DFT results

## RbKH2 in R-3m, (11-20) surface, 6.2 Å film
PET-OMAD-S (machine-learned potential) results
surface energy: 0.28 J/m2

## wakefieldite (yttrium vanadate), (100) surface plane, 10.7 Å thin film
PBEsol results
surface energy: 0.57 J/m2